Computed values

Q: What does TM give for the point defect Ga_Hg in Na2HgSnSe4 (I-4) (1/4 substitution) (remark: doubtful: it includes the strain energy of another functional's geometry)?
A: The substitution energy is -0.49 eV.

Task: estimate the r2SCAN result for the neutral point defect Sb_In in Au2AgInSb (P3m1) (30-atom cell, μi = μi(pure element)).
Answer: formation energy E_f 0.62 eV

Task: estimate the MS1 result for the neutral point defect Cr_i in TiCrC (R3m) (36-site supercell).
Answer: density of states N(E) averaged over approximately EF ± 0.4 eV 0.761 states/eV per atom

Task: estimate the HSE06 result for the strontium metasilicate (010) surface (Pna2_1) (film thickness 16.9 Å).
Answer: surface formation energy 0.60 J/m2

Task: estimate the PBEsol result for In3GaScAlP6 (C2).
Answer: onset of the high-absorption region (α ≥ 10/μm) 2.165 eV, optical reflectance for 589 nm light 38.72 %, index of refraction n for 589 nm light 4.259, extinction coefficient κ (λ = 589 nm) 0.380, index of refraction n for 193 nm light 1.333 and extinction coefficient κ (λ = 193 nm) 2.358

Task: estimate the PBEsol result for the neutral point defect V_Hf in Hf2WTiO8 (C2) (36-atom cell, μi = μi(pure element)).
Answer: formation energy E_f 3.02 eV

Task: estimate the PBEsol result for MgZn4Cd3S2Se2Te4 (P1).
Answer: ΔHf -0.58 eV atom⁻¹

Task: estimate the WC result for Ag2In2Se3S (Pc) (remark: doubtful: it includes the strain energy of another functional's geometry).
Answer: E_mix (ref. AgInS2 and AgInSe2, both Pna21) -1.626 meV per atom